| Compound | Symmetry | Theory | Lowest zone-center optical phonon frequency (negative if imaginary) [cm⁻¹] |
|---|---|---|---|
| orthorhombic ordered Hf$_{0.25}$Zr$_{0.25}$Ti$_{0.5}$Se$_2$ | #35 | PBE | 22.99 |